Calculations on Ca2AuO2Cl [R-3m] with HSE06 yield a calculated VBM–CBM gap of 4.04 eV.
Calculations on tetragonal Ba2TaS2Se2(100) [I4/mmm, No. 139] (11.9 Å thick film) with r2SCAN+rVV10 yield a density of states within about 0.2 eV of the Fermi energy of 0.416 states/eV per atom.
With PBEsol, we obtain for monoclinic Sc8AlInSe2S4 [C2/m, No. 12] a density of states within about 0.4 eV of the Fermi energy of 0.491 states/eV per atom, a polycrystalline shear modulus in the Voigt-Reuss-Hill approximation of 45.20 GPa, an aggregate Young's modulus Y (VRH) of 116.0 GPa, a mixing energy relative to Sc4InSeS2 and Sc4AlSeS2 in the P2/m structure of 2.069 meV atom⁻¹, a polycrystalline Poisson's ratio ν (Hill average) of 0.283 and a polycrystalline longitudinal sound velocity of 5.893 km/s.
With rMS-RPBEl, we obtain for trigonal CaLaPd2As2 [P-3m1, No. 164] a density of states within about 0.4 eV of the Fermi energy of 0.335 states/eV per atom.
With evGW0@r2SCAN, we obtain for F incorporated on the O sublattice (F_O) (site 4 of 7) in triclinic Na2ZrGe2O7 [P-1, No. 2] (substitution level 1/14) (remark: doubtful) a calculated maximum gap around the Fermi energy of 3.092 eV.
With PBEsol, we obtain for rhombohedral Co2AuSn4 [R-3m, No. 166] a bulk modulus B0 of 115 GPa.
With r2SCAN+rVV10, we obtain for Co incorporated on the B sublattice (Co_B) in cubic BN [F-43m, No. 216] (12.5% Co-doped) a net spin magnetization integrated over the cell of 2 μ_B and a maximum spin magnetic moment on a single atom of 1.497 μ_B.
Calculations on In substituting for Bi in Bi2O2Te [I4/mmm] (10% In) with ωB97X yield a calculated maximum gap around the Fermi energy of 4.162 eV and a calculated energy separation between the highest filled and lowest empty states of 4.162 eV.
Calculations on P incorporated on the Te sublattice (P_Te) in rhombohedral AgBiTe2 [R-3m, No. 166] (substitution level 1/14) with HSE06 (remark: doubtful: it includes the strain energy of another functional's geometry) yield a substitution energy of 1.32 eV.
With SCAN+rVV10, we obtain for a (001) surface slab of CrIr2 (t_film ≈ 8 Å, surface ∥ parent {0001}_hex, Au replacing the outermost Ir) a total magnetic moment per atom of 0.84 μ_B/atom.
Calculations on tetragonal CdCoOS(101) [P4/nmm, No. 129] (10.2 Å thick film) with r²SCAN yield a total magnetic moment per atom of 0.75 μ_B/atom.
Calculations on Pt incorporated on the Ir sublattice (Pt_Ir) (site 1 of 3) in orthorhombic Sr2MgIr4Sb3 [C222, No. 21] (substitution level 1/12) with LDA yield a density of states within about 0.4 eV of the Fermi energy of 0.566 states/eV per atom.
With HISS, we obtain for orthorhombic InCrO3 [Pnma, No. 62] (remark: not the ground state) a total magnetic moment per atom of 0.60 μ_B/atom.
Calculations on a (110) surface slab of RhPdZnGa (~8 Å thick, outermost Ga replaced by Sn) with r²SCAN yield a density of states within about 0.2 eV of the Fermi energy of 0.282 states/eV per atom.
Calculations on a freestanding sheet of monoclinic Sn4GeSSe9 [Cm, No. 8] (number of layers: 1) with r2SCAN+D3(BJ) (remark: doubtful) yield a valence band maximum below the vacuum level of 6.20 eV.
Calculations on cubic MgCd3Te4 [Pm-3m, No. 221] with HISS yield a calculated VBM–CBM gap of 0.00 eV.
Calculations on trigonal Ti2SnO6 [P-31m, No. 162] with PBEsol yield a CBM effective mass of 0.77 m_0.
Calculations on Sn incorporated on the Se sublattice (Sn_Se) (next to 1 Ti and 2 Zr) in monoclinic ZrTiSe4 [P2/m, No. 10] (substitution level 1/16) with LDA (remark: doubtful: it includes the strain energy of another functional's geometry) yield a substitution energy of 2.26 eV.
With r2SCAN+rVV10, we obtain for orthorhombic CsNa2H2F(010) [Immm, No. 71] (4.6 Å thick film) a valence band maximum below the vacuum level of 4.39 eV.
Calculations on perovskite LaYO3(001) (8.8 Å thick film) with PBEsol yield a valence band maximum below the vacuum level of 5.18 eV.
Calculations on Mg2Ta2O7 [P-1] with r²SCAN (remark: doubtful) yield a hole conductivity effective mass (directional harmonic mean) of 2.408 m_0.
With PBEsol, we obtain for hexagonal Ta2Fe3Co [P6_3/mmc, No. 194] a bulk modulus B0 of 252 GPa.
With r²SCAN, we obtain for Co6HfZrTiSi6 [Fmm2] a crystallographic density Dx of 7.162 g/cm3, a mean nearest-neighbour distance of 2.337 Å, a cell length a of 5.211 Å, a unit-cell edge length b of 9.567 Å, a lattice constant c of 15.62 Å and a mean separation ⟨d⟩ between zirconium and its 16 closest neighbors of 2.942 Å.
Calculations on a neutral Sc vacancy defect (Vac_Sc) in tetragonal Sc2TiZnN [P4/mmm, No. 123] (relative to the pure elements, supercell of 30 atoms) with PBEsol yield an E_form of 3.42 eV.